Simulation summary

With DFT (r2SCAN), we obtain for monoclinic CuInTeS (Cc, no. 9) a thermal expansion contribution to the band gap temperature coefficient at 300 K of -0.05 meV/K, a zero-point lattice expansion (ZPLE) contribution to the band gap ZPR of -15 meV and a thermal expansion contribution to the band gap renormalization at 300 K (including zero-point expansion) of -21 meV.

With HSE06 + SOC, we obtain for Bi2Ge3S6 (C2/m) an intrinsic thermopower at 300 K with a scattering rate proportional to the density of states of -63 uV/K, an intrinsic thermopower at 600 K with a scattering rate proportional to the density of states of -203 uV/K and an intrinsic thermopower at 900 K with a scattering rate proportional to the density of states of -182 uV/K.